When the (100) surface of tetragonal zirconium trialuminide (8.0 Å thin film) is calculated with r2SCAN meta-GGA, the work function φ is 4.32 eV. In the lab, ZrAl3 (phase not stated) shows a work function of 3.31 eV (1400 K, approximate).
We ran DFT (PBEsol) on a thin film exposing the (111) face of iridium (~11 Å thick, outermost Ir replaced by Rh) and found that its work function φ is 5.27 eV.
When the (100) surface of PdNiGe in P4/nmm (9.0 Å film) is calculated with DFT (PBE), the work function φ is 4.46 eV.
When the (001) surface of WTa$_2$Si$_6$ in #21 (6.5 Å thin film) is calculated with AM05, the work function φ is 3.92 eV.
When the (100) surface of Pt$_2$GeSi in #31 (7.3 Å thin film) is calculated with DFT (PBE), the work function φ is 4.76 eV.
When a thin film exposing the (110) face of RhRe (~10 Å thick ({100} of the parent cubic lattice)) is calculated with DFT (PBE), the work function φ is 4.91 eV.
We ran DFT (PBE) on the (110) surface of B2 ruthenium monosilicide (8.3 Å thin film) and found that its work function φ is 4.88 eV.
We ran DFT (PBEsol) on the (100) surface of gallium antimonide in #119 (8.2 Å thin film) and found that its work function φ is 4.57 eV. Experimentally, GaSb (F-43m) has a work function of 4 eV (single crystal, (100) face, p-type).
When the (100) surface of CrFe4 in C2/m (11.4 Å film) is calculated with DFT (PBE) (remark: doubtful), the work function φ is 3.70 eV.
When the (110) surface of L10 FeNi (7.0 Å thin film) is calculated with DFT (PBEsol), the work function φ is 4.75 eV.
We ran DFT (PBE) on the (001) surface of silver in #225 (12.4 Å thin film) and found that its work function φ is 4.24 eV. Experimentally, the (001) surface of Ag (Fm-3m) has a work function of 4.64 eV (fcc, single crystal, (001) face).
We ran DFT (PBE) on the (0001) surface of PbTi$_3$ in #194 (7.1 Å thin film) and found that its work function φ is 4.23 eV.
When the (100) surface of VWN2 in Imm2 (5.7 Å film) is calculated with r2SCAN meta-GGA, the work function φ is 4.58 eV.
When the (10$\bar{1}$0) surface of TiHfC$_2$ in #166 (5.5 Å thin film) is calculated with DFT (PBEsol), the work function φ is 3.98 eV.
When a thin film exposing the (100) face of titanium monosilicide (~11 Å thick, outermost Ti replaced by Zr) is calculated with DFT (PBE), the work function φ is 3.54 eV.
We ran r2SCAN meta-GGA on the (110) surface of AlRe$_2$B$_2$ in #65 (5.9 Å thin film) and found that its work function φ is 4.83 eV.